Calculations on Cu2ZrSe2S [C2/m, No. 12] (temperature: 600, bands: hse06, doping: 19) with Boltzmann transport at a constant relaxation time (r2SCAN's bands fitted to HSE06's, with spin-orbit coupling) yield a Seebeck coefficient at 600 K and an electron concentration of 10¹⁹ cm⁻³ in the constant relaxation time approximation of -398 μV/K, a conductivity mass of electrons (n = 10¹⁹ cm⁻³, T = 600 K) of 0.85 mₑ, a complexity factor at 600 K under 10¹⁹ cm⁻³ electron doping of 1.5, a power factor S²σ at optimal electron doping at 600 K for a relaxation time of 10 fs of 16.1 μW/(cm K²), a maximum n-type power factor along the best axis at 600 K (τ = 10 fs) of 39.6 μW/(cm K²) and a ratio of the maximum n-type power factor along the best axis to the worst-axis power factor at the same carrier concentration and 600 K of 24.3. With Boltzmann transport at a constant relaxation time (r2SCAN's bands fitted to HSE06's, with spin-orbit coupling), we obtain for ZnCN2 [I-42d, No. 122] (temperature: 600, bands: hse06, doping: 19) a Seebeck coefficient at 600 K and an electron concentration of 10¹⁹ cm⁻³ in the constant relaxation time approximation of -355 μV/K, a conductivity mass of electrons (n = 10¹⁹ cm⁻³, T = 600 K) of 0.82 mₑ, a complexity factor at 600 K under 10¹⁹ cm⁻³ electron doping of 0.9, a power factor S²σ at optimal electron doping at 600 K for a relaxation time of 10 fs of 10.1 μW/(cm K²), a maximum n-type power factor along the best axis at 600 K (τ = 10 fs) of 10.3 μW/(cm K²) and a ratio of the maximum n-type power factor along the best axis to the worst-axis power factor at the same carrier concentration and 600 K of 1.0. Calculations on Sr3P14 [P2_1/c, No. 14] (temperature: 600, bands: hse06, doping: 19) with Boltzmann transport at a constant relaxation time (r2SCAN's bands fitted to HSE06's, with spin-orbit coupling) yield a Seebeck coefficient at 600 K and an electron concentration of 10¹⁹ cm⁻³ in the constant relaxation time approximation of -506 μV/K, a conductivity mass of electrons (n = 10¹⁹ cm⁻³, T = 600 K) of 1.18 mₑ, a complexity factor at 600 K under 10¹⁹ cm⁻³ electron doping of 3.2, a power factor S²σ at optimal electron doping at 600 K for a relaxation time of 10 fs of 33.0 μW/(cm K²), a maximum n-type power factor along the best axis at 600 K (τ = 10 fs) of 63.1 μW/(cm K²) and a ratio of the maximum n-type power factor along the best axis to the worst-axis power factor at the same carrier concentration and 600 K of 5.2. Calculations on CdAlSbTe [R3m, No. 160] (temperature: 600, bands: hse06, doping: 19) with Boltzmann transport at a constant relaxation time (r2SCAN's bands fitted to HSE06's, with spin-orbit coupling) yield a Seebeck coefficient at 600 K and an electron concentration of 10¹⁹ cm⁻³ in the constant relaxation time approximation of -188 μV/K, a conductivity mass of electrons (n = 10¹⁹ cm⁻³, T = 600 K) of 0.15 mₑ, a complexity factor at 600 K under 10¹⁹ cm⁻³ electron doping of 1.5, a power factor S²σ at optimal electron doping at 600 K for a relaxation time of 10 fs of 39.4 μW/(cm K²), a maximum n-type power factor along the best axis at 600 K (τ = 10 fs) of 51.4 μW/(cm K²) and a ratio of the maximum n-type power factor along the best axis to the worst-axis power factor at the same carrier concentration and 600 K of 3.1. With Boltzmann transport at a constant relaxation time (r2SCAN's bands fitted to HSE06's, with spin-orbit coupling), we obtain for CdAlSbSe [R3m, No. 160] (temperature: 600, bands: hse06, doping: 19) a Seebeck coefficient at 600 K and an electron concentration of 10¹⁹ cm⁻³ in the constant relaxation time approximation of -153 μV/K, a conductivity mass of electrons (n = 10¹⁹ cm⁻³, T = 600 K) of 0.17 mₑ, a complexity factor at 600 K under 10¹⁹ cm⁻³ electron doping of 0.8, a power factor S²σ at optimal electron doping at 600 K for a relaxation time of 10 fs of 4.0 μW/(cm K²), a maximum n-type power factor along the best axis at 600 K (τ = 10 fs) of 5.1 μW/(cm K²) and a ratio of the maximum n-type power factor along the best axis to the worst-axis power factor at the same carrier concentration and 600 K of 1.4. Calculations on BaZnS2 [Pnma, No. 62] (temperature: 600, bands: hse06, doping: 19) with Boltzmann transport at a constant relaxation time (r2SCAN's bands fitted to HSE06's, with spin-orbit coupling) yield a Seebeck coefficient at 600 K and an electron concentration of 10¹⁹ cm⁻³ in the constant relaxation time approximation of -293 μV/K, a conductivity mass of electrons (n = 10¹⁹ cm⁻³, T = 600 K) of 0.46 mₑ, a complexity factor at 600 K under 10¹⁹ cm⁻³ electron doping of 1.1, a power factor S²σ at optimal electron doping at 600 K for a relaxation time of 10 fs of 8.9 μW/(cm K²), a maximum n-type power factor along the best axis at 600 K (τ = 10 fs) of 14.9 μW/(cm K²) and a ratio of the maximum n-type power factor along the best axis to the worst-axis power factor at the same carrier concentration and 600 K of 4.5. With Boltzmann transport at a constant relaxation time (r2SCAN's bands fitted to HSE06's, with spin-orbit coupling), we obtain for Sr4Cu2O7 [P2_1/c, No. 14] (temperature: 600, bands: hse06, doping: 19) a Seebeck coefficient at 600 K and an electron concentration of 10¹⁹ cm⁻³ in the constant relaxation time approximation of -542 μV/K, a conductivity mass of electrons (n = 10¹⁹ cm⁻³, T = 600 K) of 6.13 mₑ, a complexity factor at 600 K under 10¹⁹ cm⁻³ electron doping of 0.4, a power factor S²σ at optimal electron doping at 600 K for a relaxation time of 10 fs of 8.7 μW/(cm K²), a maximum n-type power factor along the best axis at 600 K (τ = 10 fs) of 13.3 μW/(cm K²) and a ratio of the maximum n-type power factor along the best axis to the worst-axis power factor at the same carrier concentration and 600 K of 2.7. With Boltzmann transport at a constant relaxation time (r2SCAN's bands fitted to HSE06's, with spin-orbit coupling), we obtain for Ga4GeSb2Se [I-42m, No. 121] (temperature: 600, bands: hse06, doping: 19) a Seebeck coefficient at 600 K and an electron concentration of 10¹⁹ cm⁻³ in the constant relaxation time approximation of -209 μV/K, a conductivity mass of electrons (n = 10¹⁹ cm⁻³, T = 600 K) of 0.14 mₑ, a complexity factor at 600 K under 10¹⁹ cm⁻³ electron doping of 2.3, a power factor S²σ at optimal electron doping at 600 K for a relaxation time of 10 fs of 11.6 μW/(cm K²), a maximum n-type power factor along the best axis at 600 K (τ = 10 fs) of 12.2 μW/(cm K²) and a ratio of the maximum n-type power factor along the best axis to the worst-axis power factor at the same carrier concentration and 600 K of 1.2. With Boltzmann transport at a constant relaxation time (r2SCAN's bands fitted to HSE06's, with spin-orbit coupling), we obtain for Cu2CdGeTe2S2 [Pmn2_1, No. 31] (temperature: 600, bands: hse06, doping: 19) a Seebeck coefficient at 600 K and an electron concentration of 10¹⁹ cm⁻³ in the constant relaxation time approximation of -412 μV/K, a conductivity mass of electrons (n = 10¹⁹ cm⁻³, T = 600 K) of 0.58 mₑ, a complexity factor at 600 K under 10¹⁹ cm⁻³ electron doping of 3.1, a power factor S²σ at optimal electron doping at 600 K for a relaxation time of 10 fs of 33.8 μW/(cm K²), a maximum n-type power factor along the best axis at 600 K (τ = 10 fs) of 49.9 μW/(cm K²) and a ratio of the maximum n-type power factor along the best axis to the worst-axis power factor at the same carrier concentration and 600 K of 2.9. With Boltzmann transport at a constant relaxation time (r2SCAN's bands fitted to HSE06's, with spin-orbit coupling), we obtain for Pb3CdSe4 [R-3m] (temperature: 600, bands: hse06, doping: 19) a Seebeck coefficient at 600 K and an electron concentration of 10¹⁹ cm⁻³ in the constant relaxation time approximation of -346 μV/K, a conductivity mass of electrons (n = 10¹⁹ cm⁻³, T = 600 K) of 0.26 mₑ, a complexity factor at 600 K under 10¹⁹ cm⁻³ electron doping of 4.7, a power factor S²σ at optimal electron doping at 600 K for a relaxation time of 10 fs of 32.0 μW/(cm K²), a maximum n-type power factor along the best axis at 600 K (τ = 10 fs) of 35.8 μW/(cm K²) and a ratio of the maximum n-type power factor along the best axis to the worst-axis power factor at the same carrier concentration and 600 K of 1.7. Calculations on YAgTe2 [P-42_1m, No. 113] (temperature: 600, bands: hse06, doping: 19) with Boltzmann transport at a constant relaxation time (r2SCAN's bands fitted to HSE06's, with spin-orbit coupling) yield a Seebeck coefficient at 600 K and an electron concentration of 10¹⁹ cm⁻³ in the constant relaxation time approximation of -403 μV/K, a conductivity mass of electrons (n = 10¹⁹ cm⁻³, T = 600 K) of 0.60 mₑ, a complexity factor at 600 K under 10¹⁹ cm⁻³ electron doping of 2.7, a power factor S²σ at optimal electron doping at 600 K for a relaxation time of 10 fs of 40.1 μW/(cm K²), a maximum n-type power factor along the best axis at 600 K (τ = 10 fs) of 57.1 μW/(cm K²) and a ratio of the maximum n-type power factor along the best axis to the worst-axis power factor at the same carrier concentration and 600 K of 2.1. Calculations on Pb2Sb2Te4S [P-3m1, No. 164] (temperature: 600, bands: hse06, doping: 19) with Boltzmann transport at a constant relaxation time (r2SCAN's bands fitted to HSE06's, without spin-orbit coupling) yield a Seebeck coefficient at 600 K and an electron concentration of 10¹⁹ cm⁻³ in the constant relaxation time approximation of -367 μV/K, a conductivity mass of electrons (n = 10¹⁹ cm⁻³, T = 600 K) of 0.21 mₑ, a complexity factor at 600 K under 10¹⁹ cm⁻³ electron doping of 8.6, a power factor S²σ at optimal electron doping at 600 K for a relaxation time of 10 fs of 56.5 μW/(cm K²), a maximum n-type power factor along the best axis at 600 K (τ = 10 fs) of 58.3 μW/(cm K²) and a ratio of the maximum n-type power factor along the best axis to the worst-axis power factor at the same carrier concentration and 600 K of 1.1. With Boltzmann transport at a constant relaxation time (r2SCAN's bands fitted to HSE06's, with spin-orbit coupling), we obtain for Al2SiTe [I-42d, No. 122] (temperature: 600, bands: hse06, doping: 19) a Seebeck coefficient at 600 K and an electron concentration of 10¹⁹ cm⁻³ in the constant relaxation time approximation of -383 μV/K, a conductivity mass of electrons (n = 10¹⁹ cm⁻³, T = 600 K) of 0.44 mₑ, a complexity factor at 600 K under 10¹⁹ cm⁻³ electron doping of 3.3, a power factor S²σ at optimal electron doping at 600 K for a relaxation time of 10 fs of 25.8 μW/(cm K²), a maximum n-type power factor along the best axis at 600 K (τ = 10 fs) of 32.1 μW/(cm K²) and a ratio of the maximum n-type power factor along the best axis to the worst-axis power factor at the same carrier concentration and 600 K of 2.4. With Boltzmann transport at a constant relaxation time (r2SCAN's bands fitted to HSE06's, with spin-orbit coupling), we obtain for BaCu2GeS4 [P3_121, No. 152] (temperature: 600, bands: hse06, doping: 19) a Seebeck coefficient at 600 K and an electron concentration of 10¹⁹ cm⁻³ in the constant relaxation time approximation of -355 μV/K, a conductivity mass of electrons (n = 10¹⁹ cm⁻³, T = 600 K) of 0.52 mₑ, a complexity factor at 600 K under 10¹⁹ cm⁻³ electron doping of 1.9, a power factor S²σ at optimal electron doping at 600 K for a relaxation time of 10 fs of 17.2 μW/(cm K²), a maximum n-type power factor along the best axis at 600 K (τ = 10 fs) of 17.7 μW/(cm K²) and a ratio of the maximum n-type power factor along the best axis to the worst-axis power factor at the same carrier concentration and 600 K of 1.1. With Boltzmann transport at a constant relaxation time (r2SCAN's bands fitted to HSE06's, with spin-orbit coupling), we obtain for Li2PdO2 [Immm, No. 71] (temperature: 600, bands: hse06, doping: 19) a Seebeck coefficient at 600 K and an electron concentration of 10¹⁹ cm⁻³ in the constant relaxation time approximation of -480 μV/K, a conductivity mass of electrons (n = 10¹⁹ cm⁻³, T = 600 K) of 1.04 mₑ, a complexity factor at 600 K under 10¹⁹ cm⁻³ electron doping of 2.8, a power factor S²σ at optimal electron doping at 600 K for a relaxation time of 10 fs of 33.9 μW/(cm K²), a maximum n-type power factor along the best axis at 600 K (τ = 10 fs) of 60.6 μW/(cm K²) and a ratio of the maximum n-type power factor along the best axis to the worst-axis power factor at the same carrier concentration and 600 K of 9.6. With Boltzmann transport at a constant relaxation time (r2SCAN's bands fitted to HSE06's, with spin-orbit coupling), we obtain for LaCuOTe [P4/nmm] (temperature: 600, bands: hse06, doping: 19) a Seebeck coefficient at 600 K and an electron concentration of 10¹⁹ cm⁻³ in the constant relaxation time approximation of -396 μV/K, a conductivity mass of electrons (n = 10¹⁹ cm⁻³, T = 600 K) of 0.57 mₑ, a complexity factor at 600 K under 10¹⁹ cm⁻³ electron doping of 2.6, a power factor S²σ at optimal electron doping at 600 K for a relaxation time of 10 fs of 54.8 μW/(cm K²), a maximum n-type power factor along the best axis at 600 K (τ = 10 fs) of 89.3 μW/(cm K²) and a ratio of the maximum n-type power factor along the best axis to the worst-axis power factor at the same carrier concentration and 600 K of 2.2. Calculations on Ga4SnSb2Te [I-42m, No. 121] (temperature: 600, bands: hse06, doping: 19) with Boltzmann transport at a constant relaxation time (r2SCAN's bands fitted to HSE06's, with spin-orbit coupling) yield a Seebeck coefficient at 600 K and an electron concentration of 10¹⁹ cm⁻³ in the constant relaxation time approximation of -241 μV/K, a conductivity mass of electrons (n = 10¹⁹ cm⁻³, T = 600 K) of 0.13 mₑ, a complexity factor at 600 K under 10¹⁹ cm⁻³ electron doping of 3.9, a power factor S²σ at optimal electron doping at 600 K for a relaxation time of 10 fs of 36.5 μW/(cm K²), a maximum n-type power factor along the best axis at 600 K (τ = 10 fs) of 36.7 μW/(cm K²) and a ratio of the maximum n-type power factor along the best axis to the worst-axis power factor at the same carrier concentration and 600 K of 1.0.